{"formula": "an O vacancy near the interface of amorphous Al2O3 on amorphous InGaZn4O7", "case": "0.4 Å into the amorphous Al2O3 from interface 2", "xc": "HSE06", "remark": "one site in one model; a metastable level; this method missed its lab check", "thermodynamic transition level ε(+1/0) relative to the valence band maximum of amorphous InGaZn4O7 [eV]": 2.21}
{"formula": "missing O atom with 2 H atoms added, near the boundary of amorphous HfO2 on amorphous InGaZn4O7", "case": "5.4 Å into the amorphous HfO2 from interface 1", "xc": "HISS", "remark": "one site in one model; one charge is only metastable; the passivant doesn't stay bonded at the defect; the defect moves or rebonds away from this site; the same calculation in HSE06 missed its lab check", "thermodynamic transition level ε(+4/+2) relative to the valence band maximum of amorphous InGaZn4O7 [eV]": 3.57}